fluorinated monoclinic HfO2(-111), with 18.3 F per nm², reaction Hf* + 4 F* + CH3OH(g) → Hf vacancy + HfF3(OCH3)(g) + HF(g) at a top Hf atom (originally bonded to already come out onto the surface, 6.3 Å from its site, and has 6 F), in a rebuilt form of the surface, 1.31 nm² cell; ωB97M-V//r²SCAN+rVV10 (remark: r2SCAN+rVV10 missed its lab check on which materials etch; the surface has many rebuilt forms, and lower ones may exist; the surface is metastable, as it has a lower form); overall reaction energy per atom removed 3.28 eV
abstraction reaction MoO$_2$Br$_2$ + CH$_3$ → MoO$_2$Br + CH$_3$Br in the gas phase; transition-state theory with Eckart tunneling on ωB97M-V//ωB97X-D3(BJ) (remark: not checked against measurements); log10 of the rate constant in cm³ molecule⁻¹ s⁻¹ (100 °C, high-pressure limit) -19.4; log10 of the rate constant in cm³ molecule⁻¹ s⁻¹ (200 °C, high-pressure limit) -18.1; log10 of the rate constant in cm³ molecule⁻¹ s⁻¹ (300 °C, high-pressure limit) -17.2; log10 of the rate constant in cm³ molecule⁻¹ s⁻¹ (400 °C, high-pressure limit) -16.5
fluorinated β-Ga$_2$O$_3$(010) with 11.6×10¹⁴ F/cm², ligand transfer F* + HBr → Br* + HF, which hands Br to a top Ga atom (originally bonded to 3 F and 2 O), 1.37 nm² cell; rev-vdW-DF2//r²SCAN+rVV10 (remark: not checked against measurements; the surface is metastable, as it has a lower form); adsorption energy before reaction (negative if bound) -0.60 eV; reaction energy (from the separated reactants to the separated products) -0.59 eV; reaction energy (from the separated reactants to the adsorbed products, before desorption) -1.43 eV; desorption energy of the gaseous product 0.84 eV
NiAl (Pm$\bar{3}$m), in shear on (110) along [1-11], other stresses relaxed; r2SCAN; distance between the Ni-Ni neighbours that the load stretches most (at 31.5% shear strain) 3.485 Å; distance between the Ni-Ni neighbours that the load stretches most (at 33.9% shear strain) 3.525 Å; distance between the Ni-Ni neighbours that the load stretches most (at 35% shear strain) 3.543 Å; distance between the Ni-Ni neighbours that the load stretches most (at 36.8% shear strain) 3.571 Å; distance between the Ni-Ni neighbours that the load stretches most (at 38.5% shear strain) 3.597 Å
Ru(0001)-(2×2) with 0.25 ML of O in hcp sites, Cl atom (bonded to Si, and to Ru of the surface) of intact adsorbed SiCl4, coverage 0.99 per nm²; PBEsol ΔSCF on r²SCAN+rVV10 geometries (remark: its lab check passed, but had no case like this; at best metastable, as a reacted form is lower); core-level Cl 2p3/2 binding energy (from the Fermi level, calibrated to one measured line) 200.14 eV
polar orthorhombic (Pca21) ZrO2 with La on 6.25% of the cation sites, Al on 6.25% of the cation sites and compensating vacancies on 3.12% of the O sites, stress-free, one quasi-random Zr28La2Al2O62 cell; r²SCAN+rVV10 (remark: not checked against measurements; the polar phase is strongly distorted); mean optical permittivity 4.85
first transition state in the aqueous cleavage of the Si-Cl bond of SiCl3-Cl by F⁻, 3 further explicit waters, etchant at 1 mol/L, associative path; at this point: Si-F forms; B3LYP-D4/C-PCM; Si-Cl distance (bond to the leaving group) 2.088 Å; magnitude of the imaginary frequency 103 cm-1; Si-F distance (forming bond) 2.589 Å; angle between the forming bond and the bond to the leaving group 180 degrees
GeO$_2$ glass, reaction Ge-O + HF → Ge-F + H-O of one molecule with one Ge-O bond, at one 1.76 Å bond picked as typical, with the attacked Ge bonded to O at 1.75, O at 1.76, O at 1.77 and O at 1.77 Å, and the leaving O to 2 Ge at an angle of 126° to the bond; PBE0-D3(BJ) on r²SCAN+rVV10 geometries (remark: a learned potential made the glass); theoretical gap of the cell at Γ (before the molecule comes) 5.71 eV; theoretical gap of the cell at Γ (with the molecule beside it, before it reacts) 5.61 eV
bare Cu(111) slab, reaction [CH3O3S]* + Ru(tmm)(CO)3 → [CH3O3S]Ru(tmm)(CO)2* + CO (Ru(tmm)(CO)3 = tricarbonyl(trimethylenemethane)ruthenium) at a full inhibitor layer of methanesulfonic acid (bound by MeSO3H → CH3SO3* + ½ H2; 5.4 per nm²), less one molecule per cell,, 1.48 nm² cell, gas at 10 Pa; transition-state theory on optB88-vdW//r²SCAN+rVV10 (remark: not checked against measurements; the reference layer relaxed to a lower form; with estimated vibrations); Arrhenius activation energy of the reaction from the adsorbed state (250 °C) 1.67 eV; log10 of the rate constant of the reaction from the adsorbed state in s⁻¹ (250 °C) -3.0; log10 of the reverse rate constant in s⁻¹ (250 °C) 7.7; Arrhenius activation energy of desorption of the gaseous product (250 °C) 0.39 eV; log10 of the rate constant of desorption of the gaseous product in s⁻¹ (250 °C) 10.3; log10 of the reaction probability per collision (250 °C) -14.4
the gas-phase dissociation CH2NHMe⁻ → NHMe⁻ + CH2, parent molecule: methylaminomethyl radical; ωB97M-V//ωB97X-D3(BJ) (remark: not checked against measurements; more diffuse functions might bind the anion more; the ion is at best metastable); dissociation energy at 0 K 3.37 eV
wurtzite Al$_{0.67}$Sc$_{0.33}$N with 16.7% La on the cation sublattice, (0001) film at 0% biaxial strain, one quasi-random Al24Sc16La8N48 cell; PBEsol (remark: not checked against measurements); lattice constant a 3.419 Å; lattice constant c 5.129 Å
interstitial Zn in amorphous MgAl$_2$O$_4$, Fermi level at mid-gap; HSE06 on r²SCAN geometries (remark: not checked against measurements; a learned potential made the glass); most stable charge state 2 e
cyclo[CH(Si)CHCHCHCH] adsorbed on RuSi(110) (CsCl structure) with mixed Ru/Si termination; rev-vdW-DF2 (remark: this method missed its lab check; some starts fell apart, so it may be short-lived); formation energy (against SiH4(g), CH4(g) and H2(g)) 4.67 eV
interstitial Al in amorphous HfO$_2$, charge +3, mean over cells; r2SCAN (remark: a learned potential made the glass); Bader charge of Al (at the start of migration) 2.59 e; net spin moment (at the start of migration) 0 μB; distance from Al to its nearest atom (at the start of migration) 1.81 Å; strain energy of the glass (at the start of migration) 5.42 eV
PtAl2 (Fm-3m), (100) surface, fluorite-type structure, 17.7 Å slab, with a stepped cut in a cell of 4.17 × 8.34 Å, on one of the slab's two faces, for the Al atom 1.77 Å below the outermost atom; r2SCAN; Bader charge 1.94 e; shortest Al-Pt distance 2.484 Å
CH$_2$CNH* on Al-terminated RuAl(100); r²SCAN+rVV10//rev-vdW-DF2 (remark: the same calculation in rev-vdW-DF2 missed its lab check); adsorption energy (negative if bound) -2.43 eV; formation energy (against CH4(g), NH3(g) and H2(g)) 2.34 eV
CF$_2$ on bare TiO$_2$ anatase (101), coverage 0.86 per nm², reacted: split into CF (on O and Ti) and F (on Ti), 1 C-F bond opened; HSE06-D3//r²SCAN+rVV10 (remark: not checked against measurements; other products may be lower); reactive adsorption energy from the gas (negative if exothermic) -2.33 eV
reaction Ti(CH3CH(CH3)O)4(g) + 9/4 [Al(CH3)2Cl]2(g) → Al3Ti(s) + 3/2 AlCl3(g) + 4 CH3C(CH3)O(g) + 3 CH3CCH(g) + 19/2 H2(g); r²SCAN+rVV10//rev-vdW-DF2 (remark: this method missed its lab check, putting depositions too far uphill); electronic reaction energy 19.55 eV; reaction free energy with each gas at 1 bar (200 °C) 8.14 eV; reaction free energy with each gas at 1 bar (300 °C) 6.21 eV; reaction free energy with each gas at 1 bar (400 °C) 4.28 eV
gaseous BH2(vinyl), name: vinylborane; ωB97X-D3(BJ); Hirshfeld charge on the B atom 0.15 e; Hirshfeld charge on each lone H on the central B -0.06 e; Hirshfeld charge on the vinyl ligand -0.04 e
ZrN (Fm$\bar{3}$m), Si diffusion via vacancies, on Zr's site, paired with a vacancy of Zr, rich limits set by the pure elements or spontaneous vacancies, ignoring other compounds; PBEsol on r²SCAN geometries (remark: the same calculation in r2SCAN missed its lab check; diffusion in real samples may be far faster); activation energy of diffusion with equilibrium vacancies (Zr-rich) 6.79 eV; activation energy of diffusion with equilibrium vacancies (N-rich) 3.81 eV
gaseous zirconium tetrachloride (ZrCl4), Zr atom (bonded to 4 Cl), isolated molecule; r²SCAN+rVV10; bond length Zr-Cl 2.32 Å
Si, Cl$_{i}$-S$_{Si}$, charge 0, spin 1/2, about Cs symmetry, nucleus: Si with 1 Cl at 2.09 Å and 3 Si at 2.32 to 2.34 Å, 4.77 Å from the atom with the most spin; PBEsol on HSE06 geometries; net spin on the atom (in its Voronoi cell) 0.048 electrons
N$_2$H$_4$(ad) → 2 NH$_2$(ad) on Ir(111) (NH precoverage: 3.9 nm⁻²), 1.03 nm² cell; optB88-vdW//rev-vdW-DF2 (remark: the same calculation in rev-vdW-DF2 missed its lab check on clean surfaces' barriers; the layer has a lower arrangement that the search missed; the search may have missed a lower arrangement of the layer; any barrier to entering the layer is left out); energy of the transition state relative to the gas-phase reactant -0.83 eV
surface reaction SiH$_3$OC(CH$_3$)(CHC(CH$_3$)(O))_ads → acac_ads + SiH$_3$_ads on Mo(110), acac: acetylacetonate; harmonic transition-state theory on RPBE//rev-vdW-DF2 (remark: it probably has a faster way to split); log10 of the backward rate constant in s⁻¹ (300 °C, per site at unit coverages) 3.8; log10 of the reaction probability per collision from the gas (300 °C) 0.0